DFT results

Calculations on BaZnCd₃ (I4mm, tetragonal) with r2SCAN yield a mass density of 6.723 g/cm3, a mean nearest-neighbour (NN) spacing of 2.943 Å, a lattice parameter a of 4.708 Å, a lattice parameter c of 12.03 Å and a mean first-shell distance ⟨R⟩ for the Cd site of 2.878 Å.

Calculations on FrRbK2OCl2 (I4mm) with PBEsol (remark: doubtful) yield a directional harmonic mean hole mass ⟨1/mh*⟩⁻¹ of 1.539 m₀.

With PBEsol, we obtain for WMoRu₃Rh₃ (Amm2, orthorhombic) a θD^el of 514.6 K.

Experimentally, In0.25Ga0.75As (alloy, F-43m) has a band gap of 1.18 eV (film, strained on GaAs, optical measurement). With vdW-DF3-opt1, we obtain for InGa₃As₄ (P3m1, trigonal) a computed VBM–CBM gap of 0.00 eV.

With AK13, we obtain for ZrGe2N4 (R3m) (remark: doubtful) a directional harmonic mean hole mass ⟨1/mh*⟩⁻¹ of 0.629 m₀.

Calculations on In₂Sn (C2/m, monoclinic) with HSE06 (remark: doubtful: it relaxed to a cell whose proportions differ from the given one's by over 8%) yield a lowest optical phonon frequency at Γ (imaginary shown as negative) of 35.01 cm⁻¹.

With r2SCAN, we obtain for ZnAl₂SnN₄ (Pm, monoclinic) (remark: doubtful) an average high-frequency dielectric constant of 5.429 and an orientationally averaged refractive index in the long-wavelength limit of 2.330.

With MACE-MPA-0 (machine-learned potential), we obtain for Ti6Ga2O (Fm-3m) an atomic volume of 15.1 Å3/atom.

Calculations on MoNi5 (P-62m) with HISS yield a lowest optical phonon frequency at Γ (imaginary shown as negative) of 128.0 cm⁻¹.

Calculations on Hg3Te2I2 (I213) with SevenNet-l3i5 (machine-learned potential) yield a ΔHf of -0.31 eV per atom.

With r2SCAN, we obtain for BaMgPH (P6₃mc, hexagonal) a lowest optical phonon frequency at Γ (imaginary shown as negative) of 67.72 cm⁻¹, an average high-frequency dielectric constant of 6.071 and an orientationally averaged refractive index in the long-wavelength limit of 2.464.

Calculations on AgLaRu₂Ge₂ (P4mm, tetragonal) with r2SCAN yield a ΔHf of -0.47 eV per atom.